Computed values

- Co3CuAl2 in P3m1, external pressure of 4.5 GPa: GAM calculated bandgap energy 0.00 eV
- SnPbMg2Se2Te2 in P3m1, -2% equibiaxial strain in (0001): HSE06+BSE median photon energy of the optical transitions 3.787 eV
- Hf2PtS4Se2 in Cm: rev-vdW-DF2 mh* (harmonic average over directions) 0.460 m_e
- Fe4IrAl5 in P4/mmm: r2SCAN meta-GGA net magnetic moment μ 0.30 μB/atom
- W2MoCo3 in Pmm2, +1.2% biaxial strain in the (010) plane: PET-OMat-S (machine-learned potential) average volume per atom 13.3 Å^3/atom
- AgAuN2O6 in P2, external pressure of 8 GPa: sX-LDA calculated smallest direct gap 2.665 eV
- Au2InGa2 in P63/mmc, uniaxial strain ε = +2% along [0001]: DFT (PBEsol) density of states within about 0.2 eV of the Fermi energy 0.318 states/eV per atom, strain-induced change in total energy 2.892 meV/atom, uniaxial tensile stress (negative in compression) 2.458 GPa
- BaZn2 in Imma: DFT (PBEsol) average volume per atom 24.4 Å^3/atom
- Mg2SiSe4 in P-3m1: TPSSh photon energy at which the absorption coefficient reaches 10 μm⁻¹ 3.990 eV, reflectance at 589 nm 18.89 %, optical constant n at 589 nm 2.538, extinction coefficient k at 589 nm 0.002, optical constant n at 193 nm 2.661, extinction coefficient k at 193 nm 1.428
- NaVBr6 in F-43m: r2SCAN meta-GGA average volume per atom 32.4 Å^3/atom
- Gd2Pd6In in P-3m1, uniaxially strained by +1.5% along [0001], zero transverse strain: DFT (PBEsol) net magnetic moment μ 1.57 μB/atom
- V9O17 in P-1, +1.5% equibiaxial strain in (001): LAK (remark: doubtful: the cells may differ in a second way, such as a distortion that only some of them made, so their differences needn't come from the stated change) density of states within about 0.4 eV of the Fermi energy 0.363 states/eV per atom, max. atomic spin moment ms 1.472 μ_B
- Ti3VRh4 in I4/mmm: PBEsol+DMFT largest screened d-shell local moment in the paramagnetic phase 1.274 μ_B, maximum short-time (τ = 0) d-shell moment 2.212 μ_B, quasiparticle mass enhancement factor m*/mb 1.606
- Pt4S in P-421c, external pressure of 2.5 GPa: r2SCAN meta-GGA density of states within about 0.2 eV of the Fermi energy 0.470 states/eV per atom
- ZrTi2N3 in I4/mmm, uniaxial strain ε = -2.25% along [110]: TPSS density of states within about 0.2 eV of the Fermi energy 0.380 states/eV per atom
- Ti10TaNb in C2/m, (001) in-plane biaxial strain of +3.6%, no out-of-plane cell relaxation: HSE06 hybrid DFT density of states within about 0.4 eV of the Fermi energy 1.096 states/eV per atom, strain-induced change in total energy 35.81 meV/atom, mean biaxial stress (tension positive) 8.640 GPa